Computed values

r2SCAN+rVV10 gives Ca3Te2S in No. 164 a hole effective mass in the ab plane of 0.49 m_e and an effective mass of holes in the c direction of 1.1 m_e.

r²SCAN gives KPd(SO4)2 in C2/m an effective hole mass parallel to b of 3.8 m_e and a hole eff. mass (a direction) of 10 m_e.